DFT results

1. K<sub>2</sub>TlGaSe<sub>6</sub> [Cm, monoclinic]: GGA-PBEsol bulk elastic modulus 20 GPa
2. tetragonal SrNiSnGe2 [I4mm]: GGA-PBEsol bulk elastic modulus 77 GPa
3. Hf2TaMo3 [Cmm2]: PET-OMAD-S (machine-learned potential) bulk elastic modulus 164 GPa
4. Bi<sub>3</sub>SbSe<sub>2</sub>Te<sub>4</sub> [Pm, monoclinic]: PET-OMAD-S+D3(BJ) (machine-learned potential) bulk elastic modulus 45 GPa
5. NaPtO<sub>6</sub>I [P312, trigonal]: GGA-PBEsol bulk elastic modulus 62 GPa
6. HfNbInC [P-3m1, trigonal]: SevenNet-l3i5 (machine-learned potential) bulk elastic modulus 131 GPa
7. PbBi<sub>2</sub>S<sub>4</sub> [R-3m, rhombohedral]: LDA bulk elastic modulus 50 GPa; vs observed: PbBi2S4 (galenobismutite, Pnma): bulk modulus = 51 GPa (single crystal, third-order Birch-Murnaghan fit to 20.9 GPa, X-ray diffraction under pressure)
8. LaAlTa<sub>2</sub>O<sub>8</sub> [P2/m, monoclinic]: GGA-PBEsol bulk elastic modulus 178 GPa